DFT results

Within hybrid DFT (HSE06), W2Tl3O8 (R-3m, no. 166) is found to have a computed E_g^dir of 1.07 eV.

Ga2BeSiN4 (I-4, no. 82) was studied in DFT-PBEsol, where its mean atomic volume equals 9.7 Å3/atom.

Within DFT (r2SCAN), FeHf3Si3 (Cmcm, no. 63) is found to have a mean energy for a set of vacant lattice sites of 2.61 eV.

A (130)-oriented surface of AlGa2N3 (Cmc2_1, no. 36) was studied in r²SCAN+rVV10, where its specific surface energy equals 2.25 J/m^2.

Within DFT (r2SCAN), the (100) surface of ThSi2 (I41/amd) (remark: on (100), next to Th) is found to have a r2SCAN activation energy for CH4 dissociation from the gas phase of 0.90 eV, a r²SCAN barrier height ΔE‡ for dissociating adsorbed CH4 of 1.06 eV, a r²SCAN transition state energy for dissociative chemisorption of CH4 of 0.90 eV and a r2SCAN energy of CH4 fragments coadsorbed on neighboring sites of -0.79 eV.

Within DFT (r2SCAN), Mn4GeSb (P4mm, no. 99) is found to have a rigidity modulus of 34 GPa and a Young's modulus of elasticity of 87 GPa.

Within r²SCAN+rVV10, Cd13Mg4Sr7As16 (P3m1, no. 156) (non-spin-polarized) is found to have a mass per unit volume of 5.61 g cm⁻³ and a cohesive energy of 2.96 eV per atom.

RbKSi2 (P23) was studied in DFT (r2SCAN), where its magnetic moment per atom equals 0.00 μB/atom.

Within DFT (r2SCAN), Bi3Ge3O11 (Pn-3, no. 201) is found to have a ΔH_f of -1.52 eV per atom.

The (0001) surface of EuBi6Ge5Te15 (P31m) was studied in r²SCAN+rVV10, where its specific surface energy equals 0.15 J/m^2.

Within DFT (r2SCAN), Ir3Si4 (Pnma, no. 62) is found to have a ΔH_f of -0.71 eV per atom.

PdLaGe (P4/nmm, no. 129) was studied in DFT (r2SCAN), where its mean atomic volume equals 23.0 Å3/atom.

Within DFT (r2SCAN), the (001) surface of Tm3Pt2Ga9 (Immm) is found to have a specific surface energy of 1.34 J/m^2.

Rh2As (Fm-3m, no. 225) was studied in DFT (r2SCAN), where its mean atomic volume equals 15.4 Å3/atom.

Sn2Cu4K (R-3m, no. 166) was studied in r²SCAN+rVV10, where its magnetic moment per atom equals 0.00 μB/atom.

Cd3S2BrCl (P213) was studied in r²SCAN+rVV10, where its mean atomic volume equals 25.4 Å3/atom.